crystal	space group	functional	cell volume per atom [Å³ per atom]
ordered SrSe0.5Te0.5	R-3m	LDA	31.7
tantalum niobium molybdenum phosphide TaNb2MoP4	P3m1	mBEEF	15.2
Sn3TeS2Se3	P3m1	HSE06+D3(BJ)	24.5
lutetium scandium titanium oxide LuScTi2O7	C2	AM05	13.6